Task: estimate the the Boltzmann equation for a metal (on r2SCAN's electron-phonon coupling, with PBEsol's spin-orbit correction) result for Hf2Al3 [Fdd2].
Answer: electron mean free path λ at 300 K (r2SCAN, with any SOC correction) 6.3 nm, resistivity due to electron-phonon scattering at 300 K 32.44 μΩ-cm, r2SCAN square-wire resistivity ρ (w = 8 nm, T = 300 K, any SOC correction included) 36.0 μΩ-cm, Drude relaxation time at 300 K (r2SCAN, with any spin-orbit correction) 13.2 fs, resistivity anisotropy ρ_max/ρ_min (r2SCAN, with any spin-orbit correction) 2.19 and ρ_ph(300 K) along the best-conducting direction (r2SCAN, SOC-corrected where applicable) 22.49 μΩ-cm